Calculated properties

formula  space group  case  method  result
Al₃Sn(100) surface  I4/mmm, No. 139  10.6 Å thick  DFT (PBEsol)  surface energy 0.69 J/m²
LaIrGe3  I4mm  (100) surface, 6.7 Å film  rev-vdW-DF2  electron work function 4.12 eV